Calculated properties

ScInN2 (C2/m) was studied in DFT (LDA), where its hole effective mass mh* harmonically averaged over directions equals 0.523 m_0.
tetragonal Al2GaBAs4 (P-42m) ((001) in-plane biaxial strain of +2.4%, no out-of-plane cell relaxation) was studied in r2SCAN+rVV10, where its hole effective mass mh* harmonically averaged over directions equals 0.177 m_0.
trigonal ScGe2SbS5 (P3m1) was studied in DFT-PBE, where its hole effective mass mh* harmonically averaged over directions equals 1.249 m_0.
trigonal PbTi2SiO8 (P3m1) (under 4 GPa pressure) was studied in rVV10 (remark: doubtful), where its hole effective mass mh* harmonically averaged over directions equals 4.961 m_0.
tetragonal Ca2SbTaO6 (I4/m) (under 4 GPa pressure) was studied in DFT-PBE, where its hole effective mass mh* harmonically averaged over directions equals 0.375 m_0.
Within PBE+D3, Al4P2AsSb (Pmm2) is found to have a hole effective mass mh* harmonically averaged over directions of 0.366 m_0, a Voigt–Reuss–Hill shear modulus of 41.18 GPa and a Hill-averaged Young's modulus of 103.5 GPa.
orthorhombic strontium hydride (under biaxial strain of -3.6% in the (001) plane) was studied in WC, where its hole effective mass mh* harmonically averaged over directions equals 1.918 m_0, its elastic strain energy equals 9.658 meV per atom and its ⟨σ∥⟩ (tension positive) equals -3.153 GPa.
Within DFT-PBEsol, trigonal GaAl3P2As2 (P3m1) is found to have a hole effective mass mh* harmonically averaged over directions of 0.241 m_0.